cubic ordered Mg0.75Cd0.25Te in P-43m, Rh replacing Mg, ordered alloy; HSE (remark: spin-orbit coupling matters here, and is left out; less sure for a partly filled d or f shell; the host's gap may be too narrow); transition level above valence band (+1/0): 0.38 eV; transition level below conduction band (+1/0): 2.37 eV; transition level above valence band (0/-1): 1.75 eV; transition level below conduction band (0/-1): 1.00 eV
cleavage of the Si–N bond of the silicon nitride cluster model SiF3-NHSiH3 by H3PO4 in aqueous solution, no extra explicit H2O, [etchant] = 1 M, associative mechanism; DLPNO-CCSD(T)/CBS//B3LYP-D4 plus ωB97M-V/SMD solvation (remark: this method missed its lab check; the change with temperature is unreliable; ωB97M-V's Si-N barriers are far below those from measured etch rates); log10 of the Eyring rate per bond in s⁻¹ (80 °C, 1 mol/L of etchant): 5.7; log10 of the Eyring rate per bond in s⁻¹ (160 °C, 1 mol/L of etchant): 5.4
Rh(acac)3* → Rh(acac)2* + acac* on Rh(100), acac: acetylacetonate; harmonic transition-state theory on RPBE//rev-vdW-DF2 (remark: DFT didn't follow the whole path); log10 of the backward rate constant in s⁻¹ (300 °C, per site at unit coverages): 0.5; log10 of the reaction probability per collision from the gas (300 °C): -22.5
Sc occupying a single Si vacancy 0.6 Å below the δ-Ni2Si(100) surface with Ni termination, lattice parameters b < a < c; r2SCAN+rVV10 on rescaled rev-vdW-DF2 geometries (remark: the same calculation in rev-vdW-DF2 missed its lab check on pure metals; the clean slab may be magnetic); substitution energy (Sc taken from solid Sc, Si returned to solid Si): 0.85 eV
o-Hf0.5Zr0.5O2(100) on a-SiO2, Zr atom (bonded to 6 O at 2.07 to 2.33 Å; 2.1 Å from the defect's centre; 4.0 Å into the orthorhombic Hf0.5Zr0.5O2 from the interface) at an O vacancy (charge 0; 4.5 Å into the orthorhombic Hf0.5Zr0.5O2 from the interface) in a stack; HSE06 ΔSCF (remark: atoms' shifts narrowly missed their lab check; one small model of the interface; the alloy is an ordered stand-in); core-level Zr 3d binding-energy shift (relative to the mean line inside the orthorhombic Hf0.5Zr0.5O2 without the defect): -1.14 eV
bare Mo(110), surface Mo atom (bonded to 10 Mo, and to C of the adsorbate; level with the adsorbate-free surface's top heavy atom; one of 3 alike) beside intact adsorbed CoCp2, coverage 0.89 per nm²; PBEsol ΔSCF on r2SCAN+rVV10 geometries (remark: its lab check passed, but had no case like this; partly dissociated, with a bond stretched by over 18%); core-level Mo 3d5/2 binding energy (from the Fermi level, calibrated to one measured line): 227.69 eV; core-level Mo 3d5/2 binding-energy shift (relative to the substrate's own line): -0.21 eV
tetragonal ordered Mg0.5Zn0.5Se in P-4m2, Ca replacing Zn, ordered alloy; DD-RSH-CAM (remark: a charge may not be stable); transition level above valence band (+2/0): 0.22 eV; transition level below conduction band (+2/0): 3.53 eV
aqueous [WO(C2O4)(OH)(H2O)2], distorted octahedral, doublet, ligand bound by 2 carboxyl O; ligand, in any protonation state: oxalate; ωB97M-V/SMD//B3LYP-D4 with no outer waters; lowest Wiberg bond order from W to the ligand's carboxyl O: 0.47; highest Wiberg bond order from W to the ligand's carboxyl O: 0.56; Wiberg bond order from W to oxo: 1.86; Wiberg bond order from W to hydroxide: 0.79; lowest Wiberg bond order from W to water: 0.21; highest Wiberg bond order from W to water: 0.37
bixbyite In2O3, O interstitial complexed with Zr replacing In, charge 0, spin 1/2, on the In site with 6 O at a mean 2.19 Å, about C1 symmetry, nucleus: In with 6 O at 2.13 to 2.27 Å, 3.11 Å from the atom with the most spin; DD-PBE0 on HSE06 geometries (remark: this charge is never the stable one); quadrupole coupling eQVzz/h of ¹¹⁵In: 168 MHz; net spin on the atom (in its Voronoi cell): -0.003 electrons
BN in F-43m, Cr migration by the interstitial mechanism, path: the lowest for long-range travel, charge +2; r²SCAN (remark: not checked against measurements); lowest principal value of the saddle's elastic dipole less the ground state's orientation average (positive if it expands the crystal): -18.6 eV; middle principal value of the saddle's elastic dipole less the ground state's orientation average (positive if it expands the crystal): 6.2 eV; highest principal value of the saddle's elastic dipole less the ground state's orientation average (positive if it expands the crystal): 24.6 eV
Al/Cl co-substituted tetragonal ZrO2 of space group P42/nmc, with Al on 6.25% of cation sites and Cl on 3.12% of anion sites, zero stress, one Zr30Al2O62Cl2 special quasirandom structure (SQS); HSE06 on r2SCAN+rVV10 geometries (remark: not checked against measurements); highest filled level relative to the polar Pca21 phase's (aligned at the anions): -0.05 eV; lowest empty level relative to the polar Pca21 phase's (aligned at the anions): 0.05 eV
RuCp2 adsorbed on Ru(10-15) precovered with 11.8 H per nm², simulation cell of 1.69 nm² in the surface plane; rev-vdW-DF2 (remark: an adsorbate's ring lies on the surface, and has nearly left its metal); net Bader charge on the adsorbate: -0.35 e; work function change on adsorption: -1.13 eV; highest harmonic wavenumber of the adsorbate: 3139 cm-1
Si(100)-(2×1), with one F on each dimer atom, N atom (bonded to 2 C and Hf; N-C 1.45 Å, N-Hf 2.00 Å) of intact adsorbed HfCp(NMe2)3, coverage 0.85 per nm²; r2SCAN on r2SCAN+rVV10 geometries (remark: partly dissociated, with a bond stretched by over 18%; at best metastable, as a reacted form is lower); Bader charge of N (ground state): -1.24 e; Bader charge of N (with the core hole, counting its charge): -1.18 e; adsorbate's gain of Bader electrons with the core hole (which overstates the charge transfer): 0.11
Si2Cl6 on Si-terminated NiSi2(111) with 5.2 preadsorbed CH2CHCH2 per nm², simulation cell of 1.15 nm² in the surface plane; rev-vdW-DF2 (remark: the surface itself rearranges; the layer has a lower arrangement that the search missed; the search may have missed a lower arrangement of the layer); Cl-Si bond length within the adsorbate: 2.05 Å; Si-Si bond length within the adsorbate: 2.37 Å
thermal ALD of HfN on Hf/N-terminated HfN(100) from HfCpCl3, then N2H4, doses: 10 Pa for 2 s then 100 Pa for 10 s, with 5 s purges; a mean-field microkinetic model on RPBE//rev-vdW-DF2 (worse than guessing on published processes) (remark: this model missed its lab check; the model lacks some of a nitride's states, so a lack of growth may be false; growth from the precursor alone may be false; the model has no sink for the precursor's carbon, so any that stays limits growth; saturation is unsure, as dense layers rebuild the surface; no growth of HfN, with solid C favoured; that may be false, as this functional puts deposition too far uphill); net Hf growth per cycle (300 °C): 0.00 atoms/nm²; net N growth per cycle (300 °C): 0.00 atoms/nm²
epitaxial Al0.25Ga0.75N constrained to the in-plane lattice of its GaN(0001) substrate, N atom (bonded to 4 Ga at 1.86 to 2.01 Å; 3.2 Å from the defect's centre; 3.5 Å into the GaN from the interface at the N face (000-1) of GaN) at an N vacancy (charge +3; 3.6 Å into the GaN from the interface at the N face (000-1) of GaN) in a stack; PBEsol ΔSCF on HSE06 geometries (remark: atoms' shifts narrowly missed their lab check; one small model of the interface; the alloy is an ordered stand-in); core-level N 1s binding-energy shift (relative to the same atom without the defect): 1.12 eV; initial-state part of the N 1s shift (relative to the same atom without the defect): 1.27 eV; final-state (screening) part of the N 1s shift (relative to the same atom without the defect): -0.15 eV
Pt(CH2CHCH2)2 + CH3CH2OH → Pt(CH2CHCH2)(CH3CH2O) + CH3CHCH2 (gas-phase protonolysis); ωB97M-V//ωB97X-D3(BJ) (remark: this method missed its lab check on activation energies; the saddle lies below the separated products); activation enthalpy at 298 K (from separated reactants, singlet path): 59.2 kJ/mol
ZB GaAs, Ir replacing Ga, charge +1, spin 1/2, about C3v symmetry, nucleus: Ir with 4 As at 2.38 to 2.40 Å, part of the defect and with the most spin; DD-PBE0 on HSE06 geometries (remark: transition-metal guests' couplings missed their lab check; sensitive to the k-mesh; the orbital term is left out, and may be large; the isotropic part lacks core polarization); axial ¹⁹³Ir hyperfine coupling b (A∥ = a + 2b): 20.9 MHz
monoclinic ZrO2 in P21/c, Si on Zr's site next to interstitial F, charge -1, C1 symmetry, local vibrational mode: the 2nd highest of 4, mainly a stretch of O-Si; r²SCAN (remark: its lab check passed, but had no case like this); isotope shift of the harmonic wavenumber (³⁰Si in place of ²⁸Si at the defect's Si): -13.0 cm-1; isotope shift of the harmonic wavenumber (¹⁸O in place of ¹⁶O at an O 1.59 Å from the defect's Si): -23.2 cm-1
Si-Si bond oxidation in an aqueous medium with HO2⁻ as the oxidant (silicon represented by a Si(OH)3-Si(SiH3)3 cluster), extra explicit H2O: 3, etchant: 1 mol/L, reaction type: multistep oxidation; LC-ωPBE-D3(BJ)/SMD//B3LYP-D4 (remark: this method missed its lab check; the change with temperature is unreliable); log10 of the Eyring rate per bond in s⁻¹ (80 °C, 1 mol/L of etchant): 3.9
theta-TaN(0001) terminated by Ta, ordered monolayer of the carboxylic acid C5H10O2 (R-COOH → RCOO* + ½ H2, R = butyl), molecules packed at 4.48 per nm², 1 to a cell; optB88-vdW on rev-vdW-DF2 geometries (remark: not checked against measurements; the uncoated surface has a lower, rebuilt form; a carboxylate has bent over, and binds through its carbon too); reaction energy per molecule (from the uncoated surface and the gas, negative if favourable): -3.53 eV
the reaction Ir(cyclo[C(CHCH3)CHCHCHCH])(cod)* → Ir(cod)* + cyclo[C(CHCH3)CHCHCHCH]* on Al/Ir-terminated IrAl(110), cod: 1,5-cyclooctadiene; harmonic transition-state theory on optB88-vdW//rev-vdW-DF2 (remark: the same calculation in rev-vdW-DF2 missed its lab check on barriers; an adsorbate's ring lies on the surface, and has nearly left its metal); log10 of the forward rate constant in s⁻¹ (200 °C): 12.9; log10 of the forward rate constant in s⁻¹ (300 °C): 13.0; log10 of the forward rate constant in s⁻¹ (400 °C): 13.1
reactant complex of the gas-phase abstraction SiH(N(CH3)2)3 + Cl → SiH(N(CH2)(CH3))(N(CH3)2)2 + HCl, doublet state; ωB97X-D3(BJ); net spin population on the first reactant's atoms: 0.49
reaction 6 AlH3(N(CH3)3)(g) + PtF6(g) → Pt(s) + 6 AlF(g) + 6 N(CH3)3(g) + 9 H2(g); CCSD(T) with measured sublimation enthalpies; reaction enthalpy at 298 K: -10.26 eV
amorphous In-Ga-Zn-O (In:Ga:Zn = 1:4:1), O atom (neighbours Ga at 1.82 Å (which has 4 O), Ga at 1.93 Å (5 O), In at 2.22 Å (2 O); 3.57 Å from the defect) at an O vacancy holding one H (charge -1; as H on metal; the missing O was bonded to 1 In and 2 Ga; nearest metals Ga at 1.8 Å, Ga at 2.0 Å, In at 2.5 Å, Zn at 3.3 Å and Ga at 3.4 Å); LAK ΔSCF on r2SCAN geometries (remark: not checked against measurements; a learned potential made the glass; it may ionize in a larger cell; metals trap two of the electrons, and in HSE06 such forms are almost never as stable as charge +1; without the cell's charged background, about 0.2 eV higher per unit of positive charge); core-level O 1s binding-energy shift (relative to its element's mean in the defect-free film): -0.87 eV
the reaction Si3H8* → SiH3SiH2SiH2* + H* on Si-terminated tetragonal WSi2(112) precovered with 18.5 W per nm², 1.24 nm² cell; harmonic transition-state theory on RPBE//rev-vdW-DF2 (remark: an adsorbate has partly split; an adsorbed state may be short-lived; the layer is metastable; no saddle, as the path falls straight to the products; may be too fast, as any rise to the separated fragments isn't counted; a reactant or product has no intact minimum; further bonds break past the saddle); log10 of the backward rate constant in s⁻¹ (300 °C, per site at unit coverages): 11.6
P replacing Al at the coincidence interface of IrAl(110) with O-terminated α-quartz SiO2(0001), one impurity atom per 1.27 nm², near-coincidence match of 10:6 surface cells, in-plane rotation 0°, misfit accommodated by straining SiO2 1.4% and -0.6%; r²SCAN (remark: not checked against measurements; an idealized interface, with no sites tried inside the SiO2; the partner has distorted; the host has moments that may be an artifact); segregation energy from a substitutional site in bulk IrAl (negative if bound) (most stable site): -3.05 eV
wurtzite ZnO in P63mc, O monovacancy complexed with Ag replacing Zn, charge 0, spin 1/2, about Cs symmetry, nucleus: O with 4 Zn at 1.93 to 1.99 Å, 3.13 Å from the atom with the most spin; PBEsol on HSE06 geometries (remark: this charge is never the stable one); isotropic ¹⁷O hyperfine coupling a: -11.0 MHz; axial ¹⁷O hyperfine coupling b (A∥ = a + 2b): -5.71 MHz; quadrupole coupling eQVzz/h of ¹⁷O: -0.84 MHz; net spin on the atom (in its Voronoi cell): 0.036 electrons
alpha-Al2O3 in R-3c, Ca on Al's site next to Zr on Al's site, charge +1, spin 1/2, about C1 symmetry, nucleus: Al with 6 O at 1.79 to 2.19 Å, 2.19 Å from the atom with the most spin; PBEsol on HSE06 geometries (remark: the isotropic part lacks core polarization); isotropic ²⁷Al hyperfine coupling a: -13.9 MHz; axial ²⁷Al hyperfine coupling b (A∥ = a + 2b): 0.06 MHz
Al–H bond cleavage in adsorbed AlH on Ni(111), leaving Al* and H*; harmonic transition-state theory on r2SCAN+rVV10//rev-vdW-DF2 (remark: the same calculation in rev-vdW-DF2 missed its lab check on barriers; the saddle is mainly another motion than the bond's breaking); log10 of the forward rate constant in s⁻¹ (200 °C): 5.5; log10 of the forward rate constant in s⁻¹ (300 °C): 6.8; log10 of the forward rate constant in s⁻¹ (400 °C): 7.7; log10 of the backward rate constant in s⁻¹ (300 °C, per site at unit coverages): 6.5
amorphous In-Ga-Zn-O (In:Ga:Zn = 1:2:1), 11 O atoms (those within 4 Å of the defect) at interstitial H (charge -1; as H on metal; nearest metals Ga at 1.5 Å, Zn at 2.3 Å, Ga at 3.1 Å, Ga at 3.2 Å and Ga at 3.2 Å); r²SCAN (remark: not checked against measurements; a learned potential made the glass; usually not the lowest form at this charge; without the cell's charged background, about 0.2 eV higher per unit of positive charge); mean initial-state O 1s binding-energy shift (relative to the same atoms without the defect): 0.21 eV
the reaction TiI4* → TiI3* + I* on Al-terminated γ-TiAl(110) precovered with 17.5 Al per nm², 1.37 nm² cell; r2SCAN+rVV10//rev-vdW-DF2 (remark: the same calculation in rev-vdW-DF2 missed its lab check on clean surfaces' barriers; the energy of spin polarization is rev-vdW-DF2's; the slab's lower magnetic state isn't used; DFT didn't follow the whole path); energy of the transition state relative to the gas-phase reactant: -2.22 eV